CS2 (space group Pbcn) by rVV10 => calculated direct band gap 2.640 eV
CsRb3Gd4Te8 (space group R-3m) by PBEsol => harmonic mean of the directional hole effective masses 0.295 mₑ, arithmetic mean of the Voigt and Reuss shear moduli 16.40 GPa, Young's modulus E in the Hill approximation 41.32 GPa, C11 51.03 GPa, C12 14.47 GPa, C13 19.27 GPa
Ta3FeCo7Sn (space group R3m), under 3 GPa pressure by PBEsol+DMFT => maximum long-time d-shell magnetic moment in the paramagnetic phase 0.880 Bohr magnetons, maximum short-time (τ = 0) d-shell moment 1.944 Bohr magnetons, m*/m_band 1.543
AgH2OCl (space group Pmma), +2% biaxial strain in the (001) plane by MGGAC => CBM effective mass 0.40 mₑ
antiperovskite FeCo3N, uniaxial strain ∥ [110]: +2.4% by PBEsol => magnetic moment 1.47 μ_B/atom
SrZrSeO6 (space group P312) by LDA => CBM effective mass 0.56 mₑ
Sc2FeZn4Ge2 (space group I4/mmm), using the Sc2FeAl4Ge2 cell parameters by HISS => electronic density of states near the Fermi level (within about 0.2 eV) 0.328 states/eV per atom, spin polarization near EF -21.69 %, largest single-site spin moment (m_max) 2.809 Bohr magnetons
SrC2 (space group P-1) by PET-OMAD-S (machine-learned potential) => lowest zone-centre optic mode frequency (negative when imaginary) 210.2 1/cm